Computed values

- perovskite HoScO3: DFT-HSE06 formation energy -3.71 eV atom⁻¹
- Ti3O3N2 (space group Cmcm, orthorhombic): HSE06+D3 formation energy -2.50 eV atom⁻¹
- RbAlSi3O8 (space group P-1, triclinic): DFT-r2SCAN formation energy -3.05 eV atom⁻¹
- In2GeS (space group I-42d, tetragonal): r2SCANh formation energy -0.36 eV atom⁻¹
- HoRuSi (space group Pnma, orthorhombic): DFT-r2SCAN formation energy -0.91 eV atom⁻¹
- Ca4RuN4 (space group P-1, triclinic): DFT-r2SCAN formation energy -0.78 eV atom⁻¹
- Cd6FeO8 (space group I4/mmm, tetragonal): DFT-r2SCAN formation energy -1.26 eV atom⁻¹
- MnNi3Ga (space group Cmmm, orthorhombic): DFT-r2SCAN formation energy -0.31 eV atom⁻¹
- Hf2ZrN4 (space group Pnma): DFT-HSE06 formation energy -1.72 eV atom⁻¹
- geikielite (MgTiO3): DFT-r2SCAN formation energy -3.24 eV atom⁻¹ [experiment: formation enthalpy -1572.6 kJ/mol (geikielite, 298.15 K)]
- CaSc2Te4 (space group C2/m, monoclinic): DFT-r2SCAN formation energy -1.57 eV atom⁻¹
- ZnCoSi2O6 (space group C2/c): r2SCAN+U formation energy -2.47 eV atom⁻¹
- LuMoO4 (space group C2/c, monoclinic): r2SCAN+rVV10 formation energy -2.95 eV atom⁻¹
- Hf6O (space group R-3, rhombohedral): DFT-r2SCAN formation energy -0.88 eV atom⁻¹
- TbZnSbO (space group P4/nmm, tetragonal): DFT-r2SCAN formation energy -1.89 eV atom⁻¹
- GdCr3(BO3)4 (space group R32): r2SCAN+U formation energy -2.75 eV atom⁻¹